{"formula": "(001) EuSi₂ surface", "sg": "I4₁/amd, #141", "case": "terminated by half a plane of Si, with half a plane of Si and Eu beneath", "xc": "r2SCAN meta-GGA", "scalar surface stress ½ Tr f (positive if tensile) [N/m]": 2.5}
{"formula": "(011̄2) Al₂BaO₇Sb₂ surface", "sg": "R32, #155", "case": "SbO-terminated, with O beneath, from the bulk band edges", "xc": "HSE06 hybrid DFT", "valence band maximum below the vacuum level [eV]": 6.56}
{"formula": "InP0.378Sb0.622", "sg": "F-43m", "case": "random alloy", "xc": "r2SCAN+rVV10", "formation energy [eV per atom]": -0.23}
{"formula": "AsP₂Sb", "sg": "Cm, #8", "xc": "HSE06 hybrid DFT", "calculated 1L band gap [eV]": 1.28}
{"formula": "GeO2", "case": "V migration by the interstitial mechanism, α-quartz, charge +2, unpaired electrons: 3", "xc": "r2SCAN meta-GGA", "remark": "this method missed its lab check", "E_mig for diffusion along [0 0 1] [eV]": 0.32}
{"formula": "Mg₃Nb₂O₈", "sg": "Cmce, #64", "case": "Nbᵢ defect", "xc": "r2SCAN with HSE06 band edges", "unpaired-spin count for q = +5": 0.00, "unpaired-spin count for q = +4": 1, "unpaired-spin count for q = +3": 0.00, "unpaired-spin count for q = +2": 1, "unpaired-spin count for q = +1": 0.00, "unpaired-spin count for q = 0": 1}
{"formula": "polar orthorhombic HfO₂", "sg": "Pca2₁, #29", "case": "(Ta_Hf–Al_Hf) defect complex", "xc": "HSE06 hybrid DFT", "remark": "some electrons of Al_Hf–Ta_Hf(-5) may be the host's own; Al_Hf–Ta_Hf(-5) may not be converged", "total magnetization for charge state q = -5 [μ_B]": 1}
{"formula": "Zr4Zn2N", "sg": "Fd-3m", "case": "neutral Zr vacancy, site 16c at 0 0 0, Zr-rich", "xc": "r2SCAN meta-GGA", "formation energy before relaxation [eV]": 2.26, "Δμ_tot [μ_B]": 0.0}
{"formula": "(011̄2) Ru₃Sb₂Zr₂ surface", "sg": "R3m, #160", "case": "terminated by half a plane of Ru, with 2 Sb beneath", "xc": "r2SCAN meta-GGA", "electron work function [eV]": 4.60}
{"formula": "(130) InK₂NaSb₂ surface", "sg": "Cmce, #64", "case": "K-terminated, with Sb, K, NaIn, Sb, K and Sb beneath", "xc": "r2SCAN+rVV10", "outward relaxation of surface K atoms relative to the slab center [Å]": -0.05}
{"formula": "orthorhombic Bi2Se3", "sg": "Pnma", "case": "Pb on Bi's site, site 4c at 0.01 0.25 0.17", "xc": "DD-RSH-CAM", "(1-/1+) level relative to the valence band maximum [eV]": 0.50, "(1-/1+) level's depth below the conduction band minimum [eV]": 0.96}
{"formula": "(101) CuPS₃ surface", "sg": "P4₂/mnm, #136", "case": "S-terminated, with Cu beneath, from the bulk band edges", "xc": "r2SCAN meta-GGA", "valence band maximum below the vacuum level [eV]": 5.42}